Simulation summary

* tetragonal CoAu2Ni2 (I4mm, tetragonal), on the lattice of CoPd2Ni2: PBEsol magnetic moment 0.49 μB/atom
* BaSr3Pb4Bi4S2 (Amm2): BLYP (remark: doubtful: it includes the strain energy of another functional's geometry) formation energy -0.60 eV/atom
* orthorhombic MoRuCo (Amm2, orthorhombic), +1% biaxial strain in the (001) plane: r2SCAN lattice constant a 4.266 Å, lattice constant b 2.697 Å, lattice constant c 13.76 Å, density 10.74 g/cm³, mean distance to the nearest neighbour 2.563 Å, shortest distance from Mo to its first shell of neighbours 2.548 Å
* orthorhombic Sr2Cu3O5 (Cmmm, orthorhombic), -2% biaxial strain in the (010) plane: HSE06 theoretical band gap 0.00 eV